Simulation summary

crystal; case; method; remark; ligand uptake energy (negative = exothermic) [eV]
surface-fluorinated monoclinic ZrO2(-111) (F coverage: 18.0 atoms/nm²); "reaction Zr* + DME(g) → Zr(DME)* (DME = 1,2-dimethoxyethane) at a top Zr atom (originally bonded to 6 F; already out on the surface, 6.4 Å from its lattice site), rebuilt surface, 1.33 nm² simulation cell"; r²SCAN+rVV10; "not checked against measurements; includes a rearrangement of the surface; the surface has many rebuilt forms, and lower ones may exist; the surface is metastable, as it has a lower form"; -2.43
amorphous ZrF4; reaction Zr* + F* + SiI4(g) → ZrI* + SiFI3(g) at a top Zr atom (originally bonded to 6 F), 1.39 nm² cell; ωB97M-V//r²SCAN+rVV10; "not checked against measurements; one site of one small amorphous model"; -0.13
fluorinated α-Al2O3(0001), with 10.2 F per nm²; reaction Al(NH2)2* + F* + NH3(g) → Al(NH2)3* + HF(g) at a top Al atom (originally bonded to 3 F and 3 O), in a rebuilt form of the surface, 1.37 nm² cell; HSE06-D3(BJ)//r²SCAN+rVV10; "not checked against measurements; the surface has many rebuilt forms, and lower ones may exist"; 0.77